{"formula": "boron atom occupying an interstitial hole at the Σ3 (112)[1-10] symmetric tilt CSL boundary in CsCl-structure RhAl", "case": "one solute atom per 0.87 nm²", "xc": "RPBE", "remark": "not checked against measurements", "segregation energy from an interstitial site in bulk RhAl (negative if bound) (most stable site) [eV]": -2.12}